Computed values

With ωB97M-V//ωB97X-D3(BJ), we obtain for the PH(SiH₃) + H⁻ channel of DEA to gaseous PH₂(SiH₃) (remark: not checked against measurements) a thermochemical threshold Eth(0 K) of 2.71 eV.

With HSE06, we obtain for a vacancy of Zr in HfZrO4 [Pc] (polar orthorhombic phase, Hf and Zr in alternate (001) planes, charge -3, spin 1/2, about C1 symmetry, nucleus: Zr with 7 O at 2.01 to 2.28 Å, 2.13 Å from the atom with the most spin) (remark: this charge is never the stable one; the isotropic part is numerically unsure by about 3 MHz; the isotropic part lacks core polarization) an a_iso(⁹¹Zr) of 11.4 MHz.

Calculations on an O atom (of a hydroxyl; neighbours Ga at 1.94 Å (which has 5 O), Zn at 2.00 Å (4 O); H at 0.969 Å; 0.97 Å from the defect) at interstitial H (charge -1; as a hydroxyl; nearest metals Ga at 2.4 Å, Zn at 2.5 Å, In at 3.1 Å, Ga at 3.4 Å and Zn at 3.7 Å) in amorphous In-Ga-Zn-O (In:Ga:Zn = 1:3:2) with HSE06 ΔSCF on r2SCAN geometries (remark: a learned potential made the glass; it may ionize in a larger cell; metals trap two of the electrons, and in HSE06 such forms are almost never as stable as charge +1; without the cell's charged background, about 0.2 eV higher per unit of positive charge) yield an O 1s chemical shift in binding energy, referenced to the average of all O sites in the defect-free film of 1.05 eV.

Calculations on an Al atom (bonded to 2 C and Cl, and to O of the surface) of intact adsorbed AlMe2Cl on clean monoclinic HfO₂(1̄11) slab (coverage 0.76 × 10¹⁴ cm⁻²) with PBEsol ΔSCF on r2SCAN+rVV10 geometries (remark: not checked against measurements) yield an Al 2p3/2 binding energy shift relative to Al bonded to 2 C and Cl in gas-phase AlMe2Cl of -2.04 eV.

With a mean-field microkinetic model on r2SCAN+rVV10//rev-vdW-DF2 (worse than guessing on published processes), we obtain for thermal ALD of CoAl on Al/Co-terminated CoAl(110) using sequential pulses of CpCo(CO)2, Al(CH₃)₂Cl and H₂ (doses: 10 Pa for 2 s then 100 Pa for 10 s then 100 Pa for 10 s, with 5 s purges) (remark: this model missed its lab check; the model has no sink for the precursor's carbon, so any that stays limits growth; the slab's lower magnetic state isn't used; no growth of CoAl; that may be false, as this functional puts deposition too far uphill; not yet steady) a net Al atom uptake per ALD cycle at 200 °C of 0.015 atoms/nm² and a net Co atom uptake per ALD cycle at 200 °C of 0.015 atoms/nm².

With rev-vdW-DF2, we obtain for an ordered monolayer of the alkyne C8H6 (R-C≡CH → RCC* + ½ H2, R = phenyl) on bare Mo(110) surface (3.58 molecules/nm², 1 per cell) a ⟨N_bonds⟩ (molecule–surface) of 6 per molecule and an average C–Mo bond length (molecule–surface) of 2.21 Å.

Calculations on S bound to a monovacancy in Cu [Fm3̄m] (equilibrium vacancies, 1 bar S₂, compound formation excluded) with PBEsol on rescaled r2SCAN geometries (remark: not checked against measurements) yield a log10 of the sulfur solubility (atoms per host atom) at 400 °C of -2.3 and a log10 of the sulfur solubility (atoms per host atom) at 800 °C of -2.7.

Calculations on the gas-phase reaction IrF3 → IrF2 + F with a collision-limit estimate on ωB97M(2)//PBE0-D3(BJ) with Lindemann falloff (remark: not checked against measurements) yield a log10 of the upper limit to the rate constant in s⁻¹ at 300 °C in 100 Pa of N₂ of -14.6.

With G0W0@r2SCAN + r2SCAN relaxation energies, we obtain for a N dopant on an O site in wurtzite ZnO (remark: the host's gap may be too narrow; not converged with the cell's size; not checked against measurements) a (0/−1) defect level above the top of the valence band of 1.58 eV. Measurements on ZnO (P63mc) find a defect level above the valence band of 180 meV, or 0.18 eV (for N, acceptor, photoluminescence).

Calculations on the etch step (*Si)3Si• + BCl3(g) → (*Si)3SiCl + BCl2(g) (the dangling bond taking Cl from BCl3) on Si(111), with one F on each top Si atom (1.15 nm² cell) with HSE06-D3(BJ)//r2SCAN+rVV10 with a CCSD(T) cluster correction (remark: not checked against measurements) yield an E_ads of the reactant prior to reaction (more negative = stronger binding) of -0.31 eV, a reaction energy from the separated reactants to the separated products of 0.92 eV, a reaction energy before product desorption, relative to the separated reactants of 0.72 eV and a desorption energy (E_des) of the gas-phase product of 0.20 eV.

With ωB97M-V//ωB97X-D3(BJ), we obtain for the gas-phase dissociative electron attachment e⁻ + MeCpH → C5H5⁻ (SMILES [C]1=CC=CC1) + CH3 (parent molecule: 1-methylcyclopentadiene) (remark: not checked against measurements) a thermochemical threshold Eth(0 K) of 3.37 eV.

Calculations on monoclinic (P21/c) HfO2 with Si on 6.25% of the cation sites (clamped to the polar phase's (001) plane at -2% biaxial strain, in its own lowest orientation, one quasi-random Hf30Si2O64 cell) with LDA (remark: not checked against measurements) yield a ΔE relative to the polar Pca2_1 film of -45.4 meV per formula unit.

Calculations on KB₆ [Pm3̄m] (structure optimized with r2SCAN) with r2SCAN yield a ⟨vF⟩ of 7.44 ×10⁵ m/s.

Calculations on a C atom (bonded to 3 H and Si; one of 3 alike) of intact adsorbed SiMe3Cl on InGaZnO₄ (amorphous, 6.9 surface OH per nm²) (coverage 0.86 × 10¹⁴ cm⁻²) with r2SCAN ΔSCF on r2SCAN+rVV10 geometries (remark: not checked against measurements; one small patch, and a learned potential made the glass; the surface is metastable, as it has a lower form; partly dissociated, with a bond stretched by over 18%; at best metastable, as a reacted form is lower) yield a C 1s BE shift referenced to C attached to 3 H and one Si in chlorotrimethylsilane vapor of -1.41 eV, an initial-state part of the C 1s shift (relative to C bonded to 3 H and Si in gaseous SiMe3Cl) of -0.31 eV and a final-state (screening) part of the C 1s shift (relative to C bonded to 3 H and Si in gaseous SiMe3Cl) of -1.10 eV.

With rev-vdW-DF2, we obtain for Sc(N(CH3)2)3 adsorbed on Al/Sc-terminated Al3Sc(111) (remark: this method missed its lab check) an adsorption energy ΔE_ads (exothermic negative) of -2.76 eV and an E_f (vs. Sc(s), CH₄(g), NH₃(g), H₂(g)) of 2.02 eV.

Calculations on m-ZrO₂(1̄11), clean before modification, with 10.5 O nm⁻² converted to 2 F each (A = 1.33 nm² per surface cell) with r2SCAN+rVV10 (remark: a rebuilt layer, which a real surface needn't reach) yield an Ev of the slab relative to E_vac of -8.85 eV and a LUMO energy of the slab with respect to the vacuum level of -4.74 eV.

Calculations on an Au dopant on an Al site in ordered In₀.₁₂₅Al₀.₈₇₅N [Cm] (ordered alloy, Wyckoff position 4b, coordinated by 4 N at an average distance of 1.90 Å) with r2SCAN yield a Bader charge of the Au atom in charge state +2 of 0.79 e, a Bader charge of the Au atom in charge state -1 of 0.30 e and a Bader charge of the Au atom in charge state -2 of 0.02 e.

With DD-RSH-CAM, we obtain for a Ge dopant on a Pb site in macedonite (PbTiO₃) a (+2/0) defect level above the top of the valence band of 1.55 eV and a (+2/0) defect level below the bottom of the conduction band of 2.33 eV.

Calculations on aqueous [PbCl(OH)(H2O)2] (seesaw, singlet) with B3LYP-D4/C-PCM with 12 explicit outer waters yield a mean bond length ⟨Pb–Cl⟩ of 2.769 Å, an average Pb–OH bond length of 2.271 Å, a mean Pb–O(aqua) distance of 2.641 Å, a count of donated hydrogen bonds to outer-sphere water of 5 and a count of accepted hydrogen bonds from outer-sphere water of 5.

Calculations on a substitutional H on an O site in amorphous gallium zinc oxide (Ga/Zn = 1/2) with DD-PBE0 (remark: a learned potential made the glass; not checked against measurements) yield a site-to-site standard deviation of the minimum single-hop barrier from metal-bound H to a hydroxyl, q = +1 of 0.24 eV and a std. dev. of the lowest single-hop energy barrier over sites, H migration among metal sites, charge state +1 of 0.73 eV.

With r2SCAN, we obtain for interstitial H in amorphous In-Ga-Zn oxide (In:Ga:Zn = 2:2:1) (168-atom sample no. 2) (remark: a learned potential made the glass; not checked against measurements) an average relative energy across all O sites, with the most stable configuration found as zero, charge +1 of 0.91 eV and a SD of the energy over all O sites, q = +1 of 0.38 eV.

Calculations on gaseous ReCl (name: rhenium monochloride) with ωB97X-D3(BJ) (remark: a ground state's spin is unsure) yield a vibrational zero-point energy of 0.026 eV and a vibrational wavenumber in the harmonic approximation of 420 1/cm.

Calculations on tetragonal (P42/nmc) ZrO2 with Cr on 12.5% of the cation sites and compensating vacancies on 3.12% of the O sites (stress-free, one quasi-random Zr28Cr4O62 cell) with r2SCAN+rVV10 (remark: the tetragonal cell is distorted, and is tetragonal only on average) yield an average Born effective charge of Cr of 3.35 e, an average Born effective charge of Zr of 5.36 e and an average Born effective charge of O of -2.63 e.

Calculations on the reaction Ru(acac)2(CO)2* + H* → Ru(acac)(CO)2* + Hacac* on Ru/Si-terminated CsCl-type RuSi(110) (Hacac: acetylacetone (enol), acac: acetylacetonate) with RPBE//rev-vdW-DF2 (remark: this method puts whole depositions too far uphill) yield a ΔE of reaction with adsorbates at infinite separation of -0.83 eV.

With r2SCAN+SOC + Boltzmann transport with a constant relaxation time, we obtain for BaMo3Se3 [P63/m] (r2SCAN structure) (remark: the same calculation in r2SCAN missed its lab check on Hall coefficients for a constant mean free path; the mean Hall coefficient's sign depends on the scattering that is assumed; may not be converged; so anisotropic that a polycrystal's value can lie far from the mean) an ordinary Hall coefficient for B ∥ a and ωcτ ≪ 1 at 295 K (RH < 0 for electrons) of -3.03 ×10⁻¹⁰ m³/C, a weak-field ordinary Hall constant at 295 K for a c-axis field (positive if hole-like) of 51.4 ×10⁻¹⁰ m³/C and an orientationally averaged weak-field ordinary Hall coefficient at 295 K of 15.1 ×10⁻¹⁰ m³/C.

With PBEsol, we obtain for a Ga dopant on a Ti site in rock salt TiN [Fm3̄m] (remark: not checked against measurements) a change in defect formation energy at -1.5% volumetric strain under hydrostatic deformation of 23 meV, a change in defect formation energy at +1.5% volumetric strain under hydrostatic deformation of -24 meV, a ΔEf at -2% biaxial strain in the (001) plane of 24 meV, a ΔEf at +2% biaxial strain in the (001) plane of -75 meV, a strain-induced shift in formation energy, uniaxial stress along [100], ε = -1% of 7 meV and a strain-induced shift in formation energy, uniaxial stress along [100], ε = +1% of -14 meV.

Calculations on solid Zr(thd)3(NO3) (molecular crystal, SG P1̄, 2 f.u./primitive cell, hypothetical packing from the Hf analog, disordered structure modeled as ordered) with rev-vdW-DF2 (remark: this method missed its lab check on differences between like compounds; this functional's sublimation energies depend on the pseudopotentials) yield an energy of sublimation in the static-lattice approximation of 171.4 kJ mol⁻¹, an enthalpy of sublimation at 298 K, estimated as the static sublimation energy minus 2RT of 166.4 kJ mol⁻¹, a negative of the intermolecular lattice energy of 185.5 kJ mol⁻¹ and a ΔE_relax (isolated molecule, crystal geometry → optimized geometry) of -14.2 kJ mol⁻¹.

Calculations on an O atom (bonded to 1 In, 1 Ga and 1 Zn; 3.76 Å from the defect) at interstitial H (charge -1; as a hydroxyl; nearest metals Zn at 2.3 Å, Zn at 2.4 Å, In at 2.5 Å, Zn at 2.8 Å and Zn at 3.1 Å) in amorphous In-Ga-Zn oxide (In:Ga:Zn = 1:1:2) with LAK on r2SCAN geometries (remark: such values missed their lab check; a learned potential made the glass; metals trap two of the electrons, and in HSE06 such forms are almost never as stable as charge +1) yield a C_Q(¹⁷O) of 3.31 MHz.

Calculations on a 4-layer stack of BN in Ab Bc Cb Bc stacking (stacking listed bottom to top, anions in uppercase) with r2SCAN+rVV10 yield an interlayer gap d between layers 1 and 2 from the bottom, measured between facing atomic planes of 3.278 Å, an interlayer gap d between layers 2 and 3 from the bottom, measured between facing atomic planes of 3.276 Å and an interlayer gap d between layers 3 and 4 from the bottom, measured between facing atomic planes of 3.286 Å.

With harmonic transition-state theory on RPBE//rev-vdW-DF2, we obtain for the reaction Ta(N(CH3)2)(NH2)* → Ta(N(CH3)2)(NH)* + H* on N-terminated ε-TaN(10-11) a 200 °C forward rate constant, log10(k/s⁻¹) of 9.3, a 300 °C forward rate constant, log10(k/s⁻¹) of 10.2, a 400 °C forward rate constant, log10(k/s⁻¹) of 10.8 and a lg(k_rev/s⁻¹) at 300 °C, site-normalised, unit coverages of 2.3.

With PBEsol on r2SCAN geometries, we obtain for Mo hopping between interstitial positions in HfN [Fm3̄m] (remark: not checked against measurements) an activation energy for migration in three dimensions of 1.53 eV and a highest saddle-point energy along the Mo diffusion path relative to bulk Mo of 12.22 eV.

Calculations on polar orthorhombic (Pca21) ZrO₂ with Sr on 3.12% of the cation sites and compensating vacancies on 1.56% of the O sites ((001) film with εxx = εyy = 0% in the film plane, one Zr₃₁SrO₆₃ SQS supercell, homogeneous reversal via space group Pbcm, O atoms traversing the cation planes) with HSE06 on r2SCAN+rVV10 geometries yield a calculated band-gap energy (at the transition state) of 4.81 eV.